Simulation summary

According to GGA-PBEsol, TiO2 (α-PbO2 prototype, 8 f.u.) with 2 Ga-for-Ti and 2 Ta-for-Ti substitutions (most favorable arrangement found, no external stress) (remark: the same calculation in r2SCAN+rVV10 missed its lab check; these methods wrongly put other TiO2 phases below rutile; the α-PbO2-type cell's phonons weren't tested) has an energy relative to the rutile phase of -48.3 meV per formula unit.
At the B2GP-PLYP-D3(BJ)//ωB97X-D3(BJ) level, the gas-phase dissociative ionization e⁻ + PhOMe → C7H7O (SMILES [CH2]Oc1ccccc1) + H⁺ + 2 e⁻ (parent molecule: anisole) (remark: this method's mean absolute error is over its lab check's limit) shows a thermochemical threshold energy at 0 K of 17.63 eV.
According to GGA-PBEsol, ruthenium (space group P63/mmc, no. 194) (compressed along the [2-1-10] axis, cell otherwise free to relax) has a true compressive stress (at 0.8% compressive strain) of 4.39 GPa, a true compressive stress (at 2% compressive strain) of 11.7 GPa, a true compressive stress (at 4% compressive strain) of 25.6 GPa, a true compressive stress (at 6% compressive strain) of 41.7 GPa, a true compressive stress (at 8% compressive strain) of 60.0 GPa and a true compressive stress (at 10% compressive strain) of 80.2 GPa.
According to ωB97M-V//ωB97X-D3(BJ), the gas-phase dissociative electron attachment e⁻ + 1-C6H12 → CH2CHCH2CH2CH2⁻ + CH3 (parent molecule: 1-hexene) (remark: not checked against measurements) has a thermochemical threshold energy at 0 K of 3.68 eV.
At the HSE06 ΔSCF on r²SCAN+rVV10 geometries level, a surface O atom (bonded to 3 Hf; 1.7 Å below the surface's top heavy atom; one of 4 alike) of fluorinated monoclinic HfO2(001), with 7.6 bridging F per nm² (remark: its lab check passed, but had no case like this; one of several forms of this termination; the surface is metastable, as it has a lower form) shows a core-level O 1s binding energy (from the vacuum level, calibrated to one measured line) of 536.42 eV and a core-level O 1s binding-energy shift (relative to the substrate's own line) of -0.06 eV.
According to transition-state theory on r²SCAN+rVV10, stepped Mo(110) with a close-packed step and a single Mo adatom (remark: this method missed its lab check on barriers; the slab's magnetism may be an artefact) has a rate per path of hopping along the step's foot (25 °C) of 24 s⁻¹, a rate per path of hopping along the step's foot (100 °C) of 4000 s⁻¹, a rate per path of hopping along the step's foot (250 °C) of 1.4e+06 s⁻¹ and a rate per path of hopping along the step's foot (400 °C) of 3.5e+07 s⁻¹.
According to PBE0-D3(BJ)//ωB97X-D3(BJ), the gas-phase DEA reaction e⁻ + GeCl → Ge + Cl⁻ (remark: not checked against measurements; an atom's spin-orbit lowering may be too small) has a thermochemical threshold energy at 0 K of 0.57 eV.
According to transition-state theory on HSE06-D3(BJ)//r²SCAN+rVV10, the reaction SiH2* → SiH* + H* (decomposition of an adsorbed fragment; the group's H moves to a surface Si atom that is two bonds from its site) bridging the two atoms of one dimer (Ge and Ge) on otherwise uncovered silicon (001) surface with 2×1 periodicity (2.36 nm² simulation cell) (remark: r2SCAN+rVV10 missed its lab check on barriers; the path was followed in a higher electronic state) has a log10 of the rate constant of crossing the barrier in s⁻¹ (400 °C) of 5.1, a log10 of the rate constant of crossing the barrier in s⁻¹ (600 °C) of 6.9, a log10 of the rate constant of crossing the barrier in s⁻¹ (800 °C) of 8.0 and a log10 of the rate constant of crossing the barrier in s⁻¹ (1000 °C) of 8.8.
According to GGA-PBEsol, La/Al co-doped SrTiO3 perovskite (1 La replacing Sr and 1 Al replacing Ti per 4 f.u.) (lowest-energy configuration found, (001) film under +3% biaxial strain, space group P1, pseudocubic axes with a ≤ b) (remark: the same calculation in PBEsol on the r2SCAN+rVV10 structure missed its lab check; for one orientation of the dopants) has an optical permittivity along a of 5.44, an optical permittivity along b of 5.43 and an optical permittivity along c of 5.61.
At the HSE level, interstitial H near the interface of Si3N4 on the polar faces of GaN (0.0 Å into the amorphous Si3N4 from interface 2, the N face, (000-1), of GaN against Si3N4, bonded to 1 N at charge +1, bonded to 1 N at charge -1) (remark: one site in one model; one charge is only metastable; the defect moves or rebonds away from this site; the H stays a proton, with its electrons on the stack's own atoms; this method missed its lab check) shows a transition level above valence band of GaN (+1/0) of 3.25 eV, a transition level below conduction band of GaN (+1/0) of -0.04 eV, a transition level above valence band of amorphous Si3N4 (+1/0) of 2.96 eV and a transition level below conduction band of amorphous Si3N4 (+1/0) of 1.48 eV.
According to r²SCAN ΔSCF on r²SCAN+rVV10 geometries, a C atom (bonded to 2 H, O and C) of intact adsorbed EtOH on 0.25 ML O(fcc)/Ir(111)-(2×2) (0.98 nm⁻² coverage) (remark: not checked against measurements) has a core-level C 1s binding-energy shift (relative to C bonded to 2 H, O and C in gaseous EtOH, after adding the adsorbate-free surface's work function) of -0.60 eV, an initial-state part of the C 1s shift (relative to C bonded to 2 H, O and C in gaseous EtOH, after adding the adsorbate-free surface's work function) of 1.58 eV and a final-state (screening) part of the C 1s shift (relative to C bonded to 2 H, O and C in gaseous EtOH, after adding the adsorbate-free surface's work function) of -2.18 eV.
At the PBE0-D3(BJ)//ωB97X-D3(BJ) level, the gas-phase dissociative ionization e⁻ + SiMe2(NHSiMe3) → SiMe2⁺ + NHSiMe3 + 2 e⁻ (remark: not checked against measurements) shows a thermochemical threshold energy at 0 K of 11.37 eV.
At the transition-state theory on rev-vdW-DF2//r²SCAN+rVV10 level, the reaction [C4H9S]* + CoCp2 → C5H5* + [C4H9S]Co(C5H5) (CoCp2 = bis(cyclopentadienyl)cobalt) at a full inhibitor layer of butanethiol (bound by BuSH → C4H9S* + ½ H2; 6.1 per nm²) on bare Cu(111) surface (1.48 nm² supercell, gas pressure 10 Pa) (remark: not checked against measurements; an inhibitor lifts off the surface, over an unknown barrier; from a constrained structure, not a true saddle; with estimated vibrations) shows a log10 of the rate constant of the reaction from the adsorbed state in s⁻¹ (250 °C) of -28.6.
According to HSE06 + Boltzmann transport with a constant mean free path, C15 NaPt2 (r2SCAN-relaxed structure) (remark: the same calculation in r2SCAN missed its lab check) has an apparent carrier density from the size of the mean Hall coefficient at 295 K of 3.33 ×10²² cm⁻³ and a Hall mobility at 295 K per nm of mean free path of 1.43 cm²/(V s).
At the r²SCAN level, a Mo atom occupying a B lattice site (Mo_B) in cubic boron arsenide (space group F-43m, no. 216) (q = +1, spin state 2S = 2) shows an on-site force constant of Mo (in any direction) of 20.6 eV/Å².
According to r²SCAN+SOC + Boltzmann transport, YNi4Si (space group Cmmm, no. 65) (in the setting with a < b) (remark: the same calculation in r2SCAN missed its lab check) has an electron mean free path at 295 K, as ρλ over the phonon-limited resistivity (along a) of 7.72 nm, an electron mean free path at 295 K, as ρλ over the phonon-limited resistivity (along b) of 8.01 nm, an electron mean free path at 295 K, as ρλ over the phonon-limited resistivity (along c) of 6.90 nm, a current-weighted electron mean free path at 295 K (along a) of 8.64 nm, a current-weighted electron mean free path at 295 K (along b) of 9.18 nm and a current-weighted electron mean free path at 295 K (along c) of 7.79 nm.